Computed values

clean (100) surface of Si$_{0.5}$Ge$_{0.5}$ with p(2×2) ordering of buckled dimers, reaction PH2(tBu) → PH2* + tBu* (PH2(tBu) = (tert-butyl)phosphine), A = 1.22 nm², P = 10 Pa | transition-state theory on optB88-vdW//r²SCAN+rVV10 (remark: r2SCAN+rVV10 missed its lab check on sticking probabilities; a by-product's leaving isn't counted; a lower path may exist; one random arrangement of the alloy; with estimated vibrations) | base-10 logarithm of the per-site net rate in s⁻¹ at 150 °C, assuming no competing reactions: -16.4 | base-10 logarithm of the per-site net rate in s⁻¹ at 250 °C, assuming no competing reactions: -10.9 | base-10 logarithm of the per-site net rate in s⁻¹ at 350 °C, assuming no competing reactions: -8.0 | base-10 logarithm of the per-site net rate in s⁻¹ at 450 °C, assuming no competing reactions: -6.9